Simulation summary

GaPSe4 (No. 15)
functional: r²SCAN+rVV10
E_form: -0.3 eV per atom

SrPbTi2O6 (No. 38)
functional: r2SCAN
E_form: -3.0 eV per atom

Ba2YbCu3O7 (Pmmm)
functional: r2SCAN
E_form: -2.0 eV per atom

Tl2ZnGeS4 (No. 121)
functional: r²SCAN+rVV10
E_form: -0.6 eV per atom

YFeAl (No. 74)
functional: r2SCAN
E_form: -0.3 eV per atom

Ca3CrN3 (No. 176)
functional: r2SCAN
E_form: -1.1 eV per atom

SrZn3Ga (No. 107)
functional: r2SCAN
E_form: -0.3 eV per atom

CsTl2CuCl5 (No. 97)
functional: r²SCAN+U+rVV10
E_form: -1.3 eV per atom

cesium selenocyanate (No. 62)
functional: r²SCAN+rVV10
E_form: -0.5 eV per atom

MgPt3Sn5 (C2/c)
functional: r2SCAN
E_form: -0.6 eV per atom

Zr2CdIn (No. 65)
functional: r2SCAN
E_form: -0.3 eV per atom

Rb2CrU2S6 (C2/m)
functional: r²SCAN+rVV10
E_form: -1.6 eV per atom

FeSn(PO4)2 (No. 11)
functional: r²SCAN+U
E_form: -2.2 eV per atom

Mg4IrAg (C2/m)
functional: r2SCAN
E_form: -0.3 eV per atom

K3TiCl7 (No. 8)
functional: r²SCAN+rVV10
E_form: -2.1 eV per atom

NbCrGe (P-62m)
functional: r2SCAN
E_form: -0.3 eV per atom